Computed values

interstitial H in amorphous In-Zn oxide (In:Zn = 1:5), charge +1, as a hydroxyl whose O is bonded to Zn at 1.94 Å, Zn at 1.97 Å, Zn at 2.40 Å, with the next O 1.55 Å from H; r²SCAN (remark: a learned potential made the glass; this method's wavenumbers just missed their lab check); O-H stretching frequency in the harmonic approximation: 2734 cm^-1; bond length d(O-H): 1.014 Å; H Bader charge: 0.62 e
H at an interstitial site in amorphous In-Ga-Zn oxide (In:Ga:Zn = 2:1:2 at. ratio), q = -1, O–H group with O–Zn = 1.98 Å, O–In = 2.31, 2.49 Å, H···O = 2.03 Å to the next O; r²SCAN (remark: a learned potential made the glass; this method's wavenumbers just missed their lab check); O-H stretching frequency in the harmonic approximation: 3521 cm^-1; bond length d(O-H): 0.978 Å; H Bader charge: 0.57 e